{"compound": "NiMg₃O₄", "space_group": "Pm-3m", "method": "the spin-polarised Bethe-Salpeter equation (on G0W0's levels from HSE06)", "E_dd (lowest exciton, BSE) [eV]": 1.19}